| crystal | case | functional | remark | result |
|---|---|---|---|---|
| amorphous In-Zn oxide (In:Zn = 5:1) | O atom (neighbours Zn at 2.06 Å (which has 4 O), In at 2.17 Å (5 O), In at 2.22 Å (6 O), In at 2.33 Å (5 O); 2.49 Å from the defect) at an O vacancy (charge 0; the missing O was bonded to 3 In and 1 Zn; nearest metals In at 2.1 Å, Zn at 2.1 Å, In at 2.1 Å, In at 2.4 Å and In at 3.8 Å), 1 eV broadening, energy scale calibrated to ZnO's measured peak | LAK with a full core hole on r2SCAN geometries | such values missed their lab check; a learned potential made the glass; it may ionize in a larger cell | oxygen K-edge XAS onset (0.25 Mb cross-section threshold) 531.28 eV; center of gravity of the O K-edge absorption from 528 to 548 eV 537.75 eV; energy of the 1st of 2 peaks in the oxygen K-edge X-ray absorption spectrum 533.2 eV; energy position of oxygen K-edge XANES peak 2 of 2 538.1 eV |
| amorphous In-Zn mixed oxide with a molar In-to-Zn ratio of 1:5 | O atom (neighbours Zn at 2.02 Å (which has 4 O), Zn at 2.04 Å (5 O), Zn at 2.05 Å (4 O), In at 2.20 Å (6 O), Zn at 2.28 Å (5 O)), defect-free, quenched sample 5, 1 eV broadening, energy scale calibrated to ZnO's measured peak | LAK with a full core hole on r2SCAN geometries | such values missed their lab check; a learned potential made the glass | oxygen K-edge XAS onset (0.25 Mb cross-section threshold) 532.22 eV; center of gravity of the O K-edge absorption from 528 to 548 eV 538.46 eV; energy of the 1st of 2 peaks in the oxygen K-edge X-ray absorption spectrum 533.7 eV; energy position of oxygen K-edge XANES peak 2 of 2 537.9 eV |
| amorphous In-Ga mixed oxide with a molar In-to-Ga ratio of 1:5 | O atom (neighbours Ga at 1.86 Å (which has 4 O), Ga at 1.92 Å (5 O), In at 2.12 Å (5 O); 3.59 Å from the defect) at an O vacancy (charge 0; the missing O was bonded to 1 In and 2 Ga; nearest metals Ga at 1.5 Å, In at 1.8 Å, Ga at 2.3 Å, Ga at 3.2 Å and Ga at 3.4 Å), 1 eV broadening, energy scale calibrated to ZnO's measured peak | r2SCAN with a full core hole | such values missed their lab check; a learned potential made the glass | oxygen K-edge XAS onset (0.25 Mb cross-section threshold) 532.45 eV; center of gravity of the O K-edge absorption from 528 to 548 eV 538.64 eV; energy of the 1st of 3 peaks in the oxygen K-edge X-ray absorption spectrum 534.0 eV; energy position of oxygen K-edge XANES peak 2 of 3 538.0 eV; position of the 3rd of 3 oxygen K-edge X-ray absorption peaks 541.7 eV |
| amorphous In-Ga oxide (In:Ga = 1:2) | O atom (neighbours Ga at 1.83 Å (which has 4 O), Ga at 1.93 Å (5 O), In at 2.11 Å (5 O)), defect-free, quenched sample 7, 1 eV broadening, energy scale calibrated to ZnO's measured peak | LAK with a full core hole on r2SCAN geometries | such values missed their lab check; a learned potential made the glass | oxygen K-edge XAS onset (0.25 Mb cross-section threshold) 532.21 eV; center of gravity of the O K-edge absorption from 528 to 548 eV 538.88 eV; energy of the 1st of 4 peaks in the oxygen K-edge X-ray absorption spectrum 534.3 eV; energy position of oxygen K-edge XANES peak 2 of 4 537.2 eV; position of the 3rd of 4 oxygen K-edge X-ray absorption peaks 539.5 eV; O K-edge XAS peak position (4th of 4 peaks) 545.3 eV |
| amorphous Ga-Zn mixed oxide with a molar Ga-to-Zn ratio of 5:1 | random O atom, defect-free | LAK with a full core hole on r2SCAN geometries | such values missed their lab check; a learned potential made the glass | O K-edge onset (σ = 0.25 Mb, 1 eV broadening, calibrated to expt. ZnO peak, avg. of 64 sites) 532.68 eV; lowest site-resolved O K-edge NEXAFS onset (64 sites, threshold of 0.25 Mb, spectra broadened by 1 eV and calibrated to the experimental peak of ZnO) 531.47 eV; O K-edge XANES onset energy (maximum across 64 sites, 0.25 Mb cross-section criterion, 1 eV broadening, energy scale aligned with the measured ZnO peak) 533.50 eV; site-to-site variation in the oxygen K-edge onset (1σ, 64 sites) 0.44 eV; mean O K-edge leading-edge position at 0.25 Mb for the 27 sites with 2 Ga and 1 Zn in the first coordination shell (1 eV broadening, calibrated to the experimental ZnO peak position) 532.49 eV; site-averaged O K-edge XANES onset energy (26 sites with 3 Ga nearest neighbors, 0.25 Mb cross-section criterion, 1 eV broadening, energy scale aligned with the measured ZnO peak) 532.91 eV |
| amorphous Ga-Zn mixed oxide with a molar Ga-to-Zn ratio of 2:1 | O atom (neighbours Ga at 1.84 Å (which has 4 O), Ga at 1.95 Å (3 O), Zn at 2.03 Å (4 O), Zn at 2.38 Å (5 O); 3.26 Å from the defect) at an O vacancy (charge 0; the missing O was bonded to 2 Ga and 1 Zn; nearest metals Ga at 1.5 Å, Ga at 1.5 Å, Zn at 2.3 Å, Ga at 2.9 Å and Ga at 3.3 Å), 1 eV broadening, energy scale calibrated to ZnO's measured peak | LAK with a full core hole on r2SCAN geometries | such values missed their lab check; a learned potential made the glass | oxygen K-edge XAS onset (0.25 Mb cross-section threshold) 532.37 eV; center of gravity of the O K-edge absorption from 528 to 548 eV 538.56 eV; energy of the 1st of 2 peaks in the oxygen K-edge X-ray absorption spectrum 534.0 eV; energy position of oxygen K-edge XANES peak 2 of 2 538.2 eV |
| a-InGaZnO (In:Ga:Zn = 2:1:3) | O atom (neighbours In at 2.03 Å (which has 6 O), In at 2.08 Å (5 O), In at 2.08 Å (6 O)), defect-free, quenched sample 4, 1 eV broadening, energy scale calibrated to ZnO's measured peak | LAK with a full core hole on r2SCAN geometries | such values missed their lab check; a learned potential made the glass | oxygen K-edge XAS onset (0.25 Mb cross-section threshold) 531.53 eV; center of gravity of the O K-edge absorption from 528 to 548 eV 538.44 eV; energy of the 1st of 2 peaks in the oxygen K-edge X-ray absorption spectrum 533.1 eV; energy position of oxygen K-edge XANES peak 2 of 2 539.1 eV |
| amorphous Ga-Zn mixed oxide with a molar Ga-to-Zn ratio of 1:1 | O atom (neighbours Zn at 1.96 Å (which has 4 O), Zn at 1.98 Å (4 O), Zn at 2.02 Å (4 O), Zn at 2.09 Å (5 O)), defect-free, quenched sample 2, 1 eV broadening, energy scale calibrated to ZnO's measured peak | LAK with a full core hole on r2SCAN geometries | such values missed their lab check; a learned potential made the glass | oxygen K-edge XAS onset (0.25 Mb cross-section threshold) 532.13 eV; center of gravity of the O K-edge absorption from 528 to 548 eV 538.30 eV; energy of the 1st of 2 peaks in the oxygen K-edge X-ray absorption spectrum 533.8 eV; energy position of oxygen K-edge XANES peak 2 of 2 537.7 eV |
| a-InGaZnO (In:Ga:Zn = 2:3:1) | O atom (neighbours Ga at 1.82 Å (which has 4 O), Ga at 1.83 Å (4 O), In at 2.32 Å (6 O)), defect-free, quenched sample 5, 1 eV broadening, energy scale calibrated to ZnO's measured peak | r2SCAN with a full core hole | such values missed their lab check; a learned potential made the glass | oxygen K-edge XAS onset (0.25 Mb cross-section threshold) 532.51 eV; center of gravity of the O K-edge absorption from 528 to 548 eV 538.34 eV; energy of the 1st of 3 peaks in the oxygen K-edge X-ray absorption spectrum 534.4 eV; energy position of oxygen K-edge XANES peak 2 of 3 536.7 eV; position of the 3rd of 3 oxygen K-edge X-ray absorption peaks 538.4 eV |
| amorphous In-Zn oxide (In:Zn = 1:1) | O atom (neighbours In at 2.15 Å (which has 6 O), In at 2.15 Å (5 O), Zn at 2.19 Å (4 O), In at 2.20 Å (5 O)), defect-free, quenched sample 6, 1 eV broadening, energy scale calibrated to ZnO's measured peak | r2SCAN with half a core hole | such values missed their lab check; a learned potential made the glass | oxygen K-edge XAS onset (0.25 Mb cross-section threshold) 530.78 eV; center of gravity of the O K-edge absorption from 528 to 548 eV 538.24 eV; energy of the 1st of 4 peaks in the oxygen K-edge X-ray absorption spectrum 532.5 eV; energy position of oxygen K-edge XANES peak 2 of 4 533.9 eV; position of the 3rd of 4 oxygen K-edge X-ray absorption peaks 538.3 eV; O K-edge XAS peak position (4th of 4 peaks) 547.1 eV |
| amorphous Ga-Zn mixed oxide with a molar Ga-to-Zn ratio of 1:2 | O atom (of a hydroxyl; neighbours Zn at 1.96 Å (which has 4 O), Zn at 2.02 Å (4 O), Zn at 2.27 Å (4 O); H at 0.990 Å; 0.99 Å from the defect) at interstitial H (charge +1; as a hydroxyl; nearest metals Zn at 2.3 Å, Zn at 2.5 Å, Ga at 2.6 Å, Zn at 2.8 Å and Ga at 2.9 Å), 1 eV broadening, energy scale calibrated to ZnO's measured peak | r2SCAN with a full core hole | such values missed their lab check; a learned potential made the glass; includes a lasting rearrangement of the glass | oxygen K-edge XAS onset (0.25 Mb cross-section threshold) 533.54 eV; center of gravity of the O K-edge absorption from 528 to 548 eV 539.42 eV; energy of the sole O K-edge XANES peak 539.3 eV |
| amorphous In-Ga-Zn oxide (In:Ga:Zn = 1:3:2) | O atom (neighbours Ga at 1.82 Å (which has 4 O), Ga at 1.87 Å (4 O), In at 2.15 Å (5 O)), defect-free, quenched sample 7, 1 eV broadening, energy scale calibrated to ZnO's measured peak | r2SCAN with half a core hole | such values missed their lab check; a learned potential made the glass | oxygen K-edge XAS onset (0.25 Mb cross-section threshold) 532.62 eV; center of gravity of the O K-edge absorption from 528 to 548 eV 539.23 eV; energy of the 1st of 3 peaks in the oxygen K-edge X-ray absorption spectrum 534.6 eV; energy position of oxygen K-edge XANES peak 2 of 3 539.7 eV; position of the 3rd of 3 oxygen K-edge X-ray absorption peaks 546.7 eV |
| amorphous In-Ga mixed oxide with a molar In-to-Ga ratio of 2:1 | O atom (neighbours Ga at 1.84 Å (which has 5 O), In at 2.10 Å (5 O), In at 2.52 Å (7 O), In at 2.57 Å (6 O)), defect-free, quenched sample 4, 1 eV broadening, energy scale calibrated to ZnO's measured peak | LAK with a full core hole on r2SCAN geometries | such values missed their lab check; a learned potential made the glass | oxygen K-edge XAS onset (0.25 Mb cross-section threshold) 531.39 eV; center of gravity of the O K-edge absorption from 528 to 548 eV 538.46 eV; energy of the 1st of 4 peaks in the oxygen K-edge X-ray absorption spectrum 532.9 eV; energy position of oxygen K-edge XANES peak 2 of 4 537.5 eV; position of the 3rd of 4 oxygen K-edge X-ray absorption peaks 541.7 eV; O K-edge XAS peak position (4th of 4 peaks) 545.2 eV |
| a-InGaZnO (In:Ga:Zn = 1:2:1) | O atom (of a hydroxyl; neighbours Zn at 2.06 Å (which has 4 O), In at 2.20 Å (6 O), In at 2.32 Å (6 O); H at 0.983 Å; 0.98 Å from the defect) at interstitial H (charge +1; as a hydroxyl; nearest metals Zn at 2.4 Å, Ga at 2.4 Å, In at 2.6 Å, In at 2.6 Å and In at 2.7 Å), 1 eV broadening, energy scale calibrated to ZnO's measured peak | r2SCAN with a full core hole | such values missed their lab check; a learned potential made the glass | oxygen K-edge XAS onset (0.25 Mb cross-section threshold) 533.86 eV; center of gravity of the O K-edge absorption from 528 to 548 eV 539.04 eV; energy of the 1st of 2 peaks in the oxygen K-edge X-ray absorption spectrum 536.3 eV; energy position of oxygen K-edge XANES peak 2 of 2 538.5 eV |
| a-InGaZnO (In:Ga:Zn = 2:1:1) | O atom (neighbours Ga at 1.83 Å (which has 4 O), Zn at 2.04 Å (4 O), In at 2.13 Å (5 O), Zn at 2.32 Å (4 O); 2.01 Å from the defect) at an O vacancy (charge +2; the missing O was bonded to 1 In, 1 Ga and 2 Zn; nearest metals Zn at 1.9 Å, In at 2.4 Å, Zn at 2.8 Å, Ga at 2.8 Å and Ga at 3.6 Å), 1 eV broadening, energy scale calibrated to ZnO's measured peak | LAK with a full core hole on r2SCAN geometries | such values missed their lab check; a learned potential made the glass; includes a lasting rearrangement of the glass | oxygen K-edge XAS onset (0.25 Mb cross-section threshold) 532.16 eV; center of gravity of the O K-edge absorption from 528 to 548 eV 538.33 eV; energy of the sole O K-edge XANES peak 535.1 eV |
| amorphous InGaZnO4 of low density (4.75 g/cm³) | O atom (neighbours Ga at 1.82 Å (which has 4 O), Zn at 1.86 Å (3 O), Zn at 1.88 Å (3 O); 3.32 Å from the defect) at an O vacancy (charge 0; the missing O was bonded to 1 In, 1 Ga and 1 Zn; nearest metals In at 1.7 Å, Ga at 1.7 Å, Zn at 2.4 Å, Ga at 3.0 Å and Zn at 3.7 Å), 1 eV broadening, energy scale calibrated to ZnO's measured peak | LAK with a full core hole on r2SCAN geometries | such values missed their lab check; a learned potential made the glass | oxygen K-edge XAS onset (0.25 Mb cross-section threshold) 532.47 eV; center of gravity of the O K-edge absorption from 528 to 548 eV 538.69 eV; energy of the 1st of 2 peaks in the oxygen K-edge X-ray absorption spectrum 534.0 eV; energy position of oxygen K-edge XANES peak 2 of 2 543.1 eV |
| amorphous In-Ga-Zn oxide (In:Ga:Zn = 5:1:3) | O atom (neighbours Zn at 1.90 Å (which has 4 O), In at 2.07 Å (5 O), In at 2.11 Å (5 O); 2.89 Å from the defect) at an O vacancy (charge +2; the missing O was bonded to 3 In and 1 Zn; nearest metals Zn at 2.1 Å, In at 2.5 Å, In at 2.6 Å, In at 2.8 Å and Zn at 3.1 Å), 1 eV broadening, energy scale calibrated to ZnO's measured peak | LAK with a full core hole on r2SCAN geometries | such values missed their lab check; a learned potential made the glass; includes a lasting rearrangement of the glass | oxygen K-edge XAS onset (0.25 Mb cross-section threshold) 531.00 eV; center of gravity of the O K-edge absorption from 528 to 548 eV 538.54 eV; energy of the 1st of 4 peaks in the oxygen K-edge X-ray absorption spectrum 534.9 eV; energy position of oxygen K-edge XANES peak 2 of 4 538.9 eV; position of the 3rd of 4 oxygen K-edge X-ray absorption peaks 540.4 eV; O K-edge XAS peak position (4th of 4 peaks) 544.3 eV |
| amorphous In-Zn mixed oxide with a molar In-to-Zn ratio of 1:3 | O atom (neighbours Zn at 1.93 Å (which has 4 O), Zn at 1.98 Å (4 O), Zn at 2.03 Å (4 O), In at 2.25 Å (5 O)), defect-free, quenched sample 7, 1 eV broadening, energy scale calibrated to ZnO's measured peak | r2SCAN with a full core hole | such values missed their lab check; a learned potential made the glass | oxygen K-edge XAS onset (0.25 Mb cross-section threshold) 531.98 eV; center of gravity of the O K-edge absorption from 528 to 548 eV 538.38 eV; energy of the 1st of 4 peaks in the oxygen K-edge X-ray absorption spectrum 534.5 eV; energy position of oxygen K-edge XANES peak 2 of 4 536.3 eV; position of the 3rd of 4 oxygen K-edge X-ray absorption peaks 544.5 eV; O K-edge XAS peak position (4th of 4 peaks) 547.2 eV |
| a-InGaZnO (In:Ga:Zn = 10:1:1) | mean spectrum of 8 random O atoms, defect-free, quenched sample 5, 1 eV broadening, energy scale calibrated to ZnO's measured peak | LAK with a full core hole on r2SCAN geometries | such values missed their lab check; a learned potential made the glass | oxygen K-edge XAS onset (0.25 Mb cross-section threshold) 531.53 eV; center of gravity of the O K-edge absorption from 528 to 548 eV 538.26 eV; energy of the 1st of 2 peaks in the oxygen K-edge X-ray absorption spectrum 533.5 eV; energy position of oxygen K-edge XANES peak 2 of 2 537.2 eV |
| a-InGaZnO (In:Ga:Zn = 1:4:1) | O atom (neighbours Ga at 1.88 Å (which has 4 O), Ga at 1.93 Å (4 O), In at 2.31 Å (6 O); 2.22 Å from the defect) at an O vacancy (charge +2; the missing O was bonded to 1 Ga and 2 Zn; nearest metals Ga at 2.2 Å, Zn at 2.4 Å, Zn at 2.6 Å, Ga at 3.2 Å and Ga at 3.5 Å), 1 eV broadening, energy scale calibrated to ZnO's measured peak | r2SCAN with half a core hole | such values missed their lab check; a learned potential made the glass; includes a lasting rearrangement of the glass | oxygen K-edge XAS onset (0.25 Mb cross-section threshold) 531.64 eV; center of gravity of the O K-edge absorption from 528 to 548 eV 539.00 eV; energy of the 1st of 3 peaks in the oxygen K-edge X-ray absorption spectrum 533.0 eV; energy position of oxygen K-edge XANES peak 2 of 3 536.5 eV; position of the 3rd of 3 oxygen K-edge X-ray absorption peaks 541.2 eV |
| amorphous Ga-Zn mixed oxide with a molar Ga-to-Zn ratio of 1:5 | O atom (neighbours Zn at 1.95 Å (which has 4 O), Zn at 2.00 Å (4 O), Zn at 2.01 Å (4 O), Zn at 2.02 Å (4 O)), defect-free, quenched sample 3, 1 eV broadening, energy scale calibrated to ZnO's measured peak | LAK with a full core hole on r2SCAN geometries | such values missed their lab check; a learned potential made the glass | oxygen K-edge XAS onset (0.25 Mb cross-section threshold) 531.96 eV; center of gravity of the O K-edge absorption from 528 to 548 eV 538.66 eV; energy of the 1st of 4 peaks in the oxygen K-edge X-ray absorption spectrum 534.5 eV; energy position of oxygen K-edge XANES peak 2 of 4 536.9 eV; position of the 3rd of 4 oxygen K-edge X-ray absorption peaks 543.0 eV; O K-edge XAS peak position (4th of 4 peaks) 544.6 eV |
| amorphous In-Zn mixed oxide with a molar In-to-Zn ratio of 2:1 | O atom (neighbours In at 2.04 Å (which has 5 O), In at 2.09 Å (6 O), In at 2.12 Å (5 O)), defect-free, quenched sample 3, rearranged to a lower form, 1 eV broadening, energy scale calibrated to ZnO's measured peak | LAK with a full core hole on r2SCAN geometries | such values missed their lab check; a learned potential made the glass | oxygen K-edge XAS onset (0.25 Mb cross-section threshold) 531.22 eV; center of gravity of the O K-edge absorption from 528 to 548 eV 538.37 eV; energy of the 1st of 3 peaks in the oxygen K-edge X-ray absorption spectrum 533.8 eV; energy position of oxygen K-edge XANES peak 2 of 3 539.2 eV; position of the 3rd of 3 oxygen K-edge X-ray absorption peaks 541.7 eV |
| amorphous In-Ga oxide (In:Ga = 3:1) | O atom (neighbours Ga at 1.85 Å (which has 4 O), In at 2.08 Å (6 O), In at 2.16 Å (6 O)), defect-free, quenched sample 6, 1 eV broadening, energy scale calibrated to ZnO's measured peak | r2SCAN with a full core hole | such values missed their lab check; a learned potential made the glass | oxygen K-edge XAS onset (0.25 Mb cross-section threshold) 532.00 eV; center of gravity of the O K-edge absorption from 528 to 548 eV 538.46 eV; energy of the 1st of 2 peaks in the oxygen K-edge X-ray absorption spectrum 533.7 eV; energy position of oxygen K-edge XANES peak 2 of 2 537.7 eV |
| amorphous In-Ga-Zn oxide (In:Ga:Zn = 2:1:2) | hydroxyl's O at interstitial H (charge +1) | r2SCAN with a full core hole | such values missed their lab check; a learned potential made the glass; some sites aren't minima in HSE06; some sites include a lasting rearrangement of the glass | O K-edge onset (σ = 0.25 Mb, 1 eV broadening, calibrated to expt. ZnO peak, avg. of 28 sites) 533.42 eV; lowest site-resolved O K-edge NEXAFS onset (28 sites, threshold of 0.25 Mb, spectra broadened by 1 eV and calibrated to the experimental peak of ZnO) 532.47 eV; O K-edge XANES onset energy (maximum across 28 sites, 0.25 Mb cross-section criterion, 1 eV broadening, energy scale aligned with the measured ZnO peak) 534.46 eV; site-to-site variation in the oxygen K-edge onset (1σ, 28 sites) 0.49 eV; site-averaged O K-edge XANES onset energy (4 sites with 2 In nearest neighbors, 0.25 Mb cross-section criterion, 1 eV broadening, energy scale aligned with the measured ZnO peak) 532.80 eV; mean O K-edge leading-edge position at 0.25 Mb for the 3 sites with 2 In and 1 Ga in the first coordination shell (1 eV broadening, calibrated to the experimental ZnO peak position) 533.26 eV |
| Ga2O3 (amorphous) | O atom (neighbours Ga at 1.84 Å (which has 4 O), Ga at 1.85 Å (4 O), Ga at 2.11 Å (6 O); 3.77 Å from the defect) at an O vacancy (charge +2; the missing O was bonded to 3 Ga; nearest metals Ga at 1.6 Å, Ga at 2.5 Å, Ga at 2.7 Å, Ga at 3.2 Å and Ga at 3.3 Å), 1 eV broadening, energy scale calibrated to ZnO's measured peak | r2SCAN with a full core hole | such values missed their lab check; a learned potential made the glass | oxygen K-edge XAS onset (0.25 Mb cross-section threshold) 532.18 eV; center of gravity of the O K-edge absorption from 528 to 548 eV 538.64 eV; energy of the 1st of 4 peaks in the oxygen K-edge X-ray absorption spectrum 534.4 eV; energy position of oxygen K-edge XANES peak 2 of 4 536.9 eV; position of the 3rd of 4 oxygen K-edge X-ray absorption peaks 539.3 eV; O K-edge XAS peak position (4th of 4 peaks) 542.9 eV |
| amorphous In-Zn mixed oxide with a molar In-to-Zn ratio of 1:2 | O atom (neighbours Zn at 1.96 Å (which has 4 O), Zn at 2.00 Å (4 O), Zn at 2.04 Å (4 O), In at 2.30 Å (6 O)), defect-free, quenched sample 2, 1 eV broadening, energy scale calibrated to ZnO's measured peak | r2SCAN with a full core hole | such values missed their lab check; a learned potential made the glass | oxygen K-edge XAS onset (0.25 Mb cross-section threshold) 531.80 eV; center of gravity of the O K-edge absorption from 528 to 548 eV 538.05 eV; energy of the 1st of 4 peaks in the oxygen K-edge X-ray absorption spectrum 534.1 eV; energy position of oxygen K-edge XANES peak 2 of 4 536.6 eV; position of the 3rd of 4 oxygen K-edge X-ray absorption peaks 539.7 eV; O K-edge XAS peak position (4th of 4 peaks) 543.4 eV |
| amorphous In-Ga mixed oxide with a molar In-to-Ga ratio of 1:1 | random O atom, defect-free | r2SCAN with a full core hole | such values missed their lab check; a learned potential made the glass | site-averaged O K-edge XANES onset energy (7 sites with 3 In nearest neighbors, 0.25 Mb cross-section criterion, 1 eV broadening, energy scale aligned with the measured ZnO peak) 531.41 eV; mean O K-edge leading-edge position at 0.25 Mb for the 6 sites with 3 In and 1 Ga in the first coordination shell (1 eV broadening, calibrated to the experimental ZnO peak position) 532.10 eV; site-averaged O K-edge XANES onset energy (3 sites with 4 In nearest neighbors, 0.25 Mb cross-section criterion, 1 eV broadening, energy scale aligned with the measured ZnO peak) 531.77 eV; mean O K-edge leading-edge position at 0.25 Mb for the 17 sites with 1 In and 2 Ga in the first coordination shell (1 eV broadening, calibrated to the experimental ZnO peak position) 532.34 eV; site-averaged O K-edge XANES centroid (64 sites, range 528–548 eV, broadening 1 eV, aligned to the experimental ZnO peak) 538.54 eV; min E_centroid across 64 sites for O K-edge XAS (528–548 eV, 1 eV broadening, calibrated on the measured ZnO peak) 537.82 eV |
| a-InGaZnO (In:Ga:Zn = 3:1:1) | O atom (neighbours Ga at 1.86 Å (which has 4 O), Ga at 2.09 Å (4 O), In at 2.17 Å (6 O), In at 2.33 Å (6 O); 2.36 Å from the defect) at an O vacancy (charge 0; the missing O was bonded to 1 In and 2 Ga; nearest metals In at 1.5 Å, Ga at 1.6 Å, Ga at 2.4 Å, Zn at 2.7 Å and In at 3.4 Å), 1 eV broadening, energy scale calibrated to ZnO's measured peak | r2SCAN with half a core hole | such values missed their lab check; a learned potential made the glass | oxygen K-edge XAS onset (0.25 Mb cross-section threshold) 532.25 eV; center of gravity of the O K-edge absorption from 528 to 548 eV 538.47 eV; energy of the 1st of 2 peaks in the oxygen K-edge X-ray absorption spectrum 534.4 eV; energy position of oxygen K-edge XANES peak 2 of 2 538.9 eV |
| a-InGaZnO (In:Ga:Zn = 3:1:2) | O atom (neighbours Ga at 1.93 Å (which has 4 O), Zn at 1.98 Å (4 O), In at 2.27 Å (5 O), In at 2.31 Å (6 O); 2.77 Å from the defect) at an O vacancy (charge +2; the missing O was bonded to 2 In, 1 Ga and 1 Zn; nearest metals In at 1.9 Å, Ga at 2.0 Å, In at 2.6 Å, In at 2.9 Å and Zn at 3.2 Å), 1 eV broadening, energy scale calibrated to ZnO's measured peak | r2SCAN with a full core hole | such values missed their lab check; a learned potential made the glass; includes a lasting rearrangement of the glass | oxygen K-edge XAS onset (0.25 Mb cross-section threshold) 532.12 eV; center of gravity of the O K-edge absorption from 528 to 548 eV 538.21 eV; energy of the sole O K-edge XANES peak 533.5 eV |
| a-InGaZnO (In:Ga:Zn = 3:2:1) | O atom (neighbours Ga at 1.82 Å (which has 4 O), Zn at 1.97 Å (4 O), In at 2.07 Å (5 O)), defect-free, quenched sample 2, 1 eV broadening, energy scale calibrated to ZnO's measured peak | LAK with a full core hole on r2SCAN geometries | such values missed their lab check; a learned potential made the glass | oxygen K-edge XAS onset (0.25 Mb cross-section threshold) 532.48 eV; center of gravity of the O K-edge absorption from 528 to 548 eV 538.32 eV; energy of the 1st of 2 peaks in the oxygen K-edge X-ray absorption spectrum 535.2 eV; energy position of oxygen K-edge XANES peak 2 of 2 543.2 eV |